Task: estimate the DFT-PBEsol result for Hg(Ga) (site 2 of 2) in Ga3BP4 (space group #115) (sublattice concentration 1/12) (remark: doubtful).
Answer: total magnetic moment per cell 0.249 μB and largest local magnetic moment (spin contribution) 0.028 μB

Q: What does DFT-HSE06 give for Vac(N)[0] in Al4CN2O (space group #121) (40 atoms per supercell) (remark: doubtful)?
A: The total magnetic moment per cell is 0.250 μB and the largest local magnetic moment (spin contribution) is 0.009 μB.

Q: What does r2SCAN+rVV10 give for Bi substituting for Se in Zn4S3Se (space group P63mc) (1 in 6) (remark: doubtful: the moment doesn't fit the electron count, so bands are partly filled on this k-mesh)?
A: The total magnetic moment per cell is 0.750 μB and the largest local magnetic moment (spin contribution) is 0.172 μB.

Q: What does r2SCAN+rVV10 give for Cd(Sc) (site 1 of 2) in MgSc2SnN4 (space group #25) (sublattice concentration 1/8) (remark: doubtful: the moment doesn't fit the electron count, so bands are partly filled on this k-mesh)?
A: The total magnetic moment per cell is 0.702 μB and the largest local magnetic moment (spin contribution) is 0.162 μB.

Task: estimate the DFT (LDA) result for Vac(Bi)[0] in a sheet of ZnBi2F12 (30 atoms per supercell).
Answer: total magnetic moment per cell 0.999 μB and largest local magnetic moment (spin contribution) 0.414 μB

Task: estimate the DFT-PBEsol result for Vac(Sr)[0] (site 1 of 3) in Sr3Gd4O9 (space group #146) (32 atoms per supercell).
Answer: total magnetic moment per cell 54 μB and largest local magnetic moment (spin contribution) 6.849 μB

Task: estimate the TPSS result for Ag(Si) in silica (space group #229) (sublattice concentration 1/8).
Answer: total magnetic moment per cell 1 μB and largest local magnetic moment (spin contribution) 0.331 μB

Q: What does MS-B86bl give for P(S) (site 2 of 3) in K3HWOS4 (space group #31) (sublattice concentration 1/16)?
A: The total magnetic moment per cell is 1 μB and the largest local magnetic moment (spin contribution) is 0.350 μB.